## tetragonal Co4NiAl5 [P4/m]
GGA-PBEsol results
DOS within ~0.2 eV of EF: 0.607 states/eV per atom
maximum site-projected spin moment: 0.000 μ_B

## In2Ga2NAs3 [R3m]
DFT-LDA results
DOS within ~0.2 eV of EF: 0.086 states/eV per atom

## NaCl-type GaP
GGA-PBEsol results
DOS within ~0.2 eV of EF: 0.528 states/eV per atom
avg. Fermi velocity vF: 8.390 10⁵ m/s
ΔE relative to the ZB phase: 346.7 meV atom⁻¹

## Fe2PtPd2Ni3 [Pmm2], on the lattice of Fe2CoPd2Ni3
DFT-LDA results
DOS within ~0.2 eV of EF: 0.811 states/eV per atom
spin polarization near the Fermi level: -62.01 %
maximum site-projected spin moment: 3.082 μ_B

## rhombohedral W4Ta [R-3m]
rev-vdW-DF2 results
DOS within ~0.2 eV of EF: 0.395 states/eV per atom

## tetragonal Y2TiAlO6 [P4/mmm]
optB88-vdW results
DOS within ~0.2 eV of EF: 0.355 states/eV per atom
spin polarization near the Fermi level: 40.39 %
maximum site-projected spin moment: 0.396 μ_B

## tetragonal TlHF2 [P4/mmm]
GGA-PBE results
DOS within ~0.2 eV of EF: 0.090 states/eV per atom

## orthorhombic TiNbCo4Al2 [Pmm2]
PW91 results
DOS within ~0.2 eV of EF: 0.922 states/eV per atom

## rhombohedral In2SSeTe [R3m]
optB88-vdW results
DOS within ~0.2 eV of EF: 0.278 states/eV per atom

## PdNi3Ge2Si2 [Pm], +1.5% biaxial strain in the (010) plane, other dimensions held
DFT-LDA results
DOS within ~0.2 eV of EF: 0.320 states/eV per atom

## monoclinic SiSeI2 [C2/m]
DFT-LDA results
DOS within ~0.2 eV of EF: 0.427 states/eV per atom

## hexagonal AuCo2Sn [P-6m2]
PW91 results
DOS within ~0.2 eV of EF: 1.185 states/eV per atom
avg. Fermi velocity vF: 2.441 10⁵ m/s
spin polarization near the Fermi level: -65.13 %
maximum site-projected spin moment: 1.335 μ_B

## rhombohedral HgCdSeTe [R3m]
GGA-PBEsol results
DOS within ~0.2 eV of EF: 0.492 states/eV per atom
avg. Fermi velocity vF: 5.374 10⁵ m/s

## rhombohedral PtCu [R-3m]
AM05 results
DOS within ~0.2 eV of EF: 0.576 states/eV per atom
avg. Fermi velocity vF: 5.889 10⁵ m/s

## orthorhombic TiW [Cmmm], +1.6% biaxial strain in the (010) plane
PBE+SOC results
DOS within ~0.2 eV of EF: 1.434 states/eV per atom
avg. Fermi velocity vF: 3.679 10⁵ m/s

## Pd2AgLi [Fm-3m]
r²SCAN results
remark: doubtful
DOS within ~0.2 eV of EF: 0.285 states/eV per atom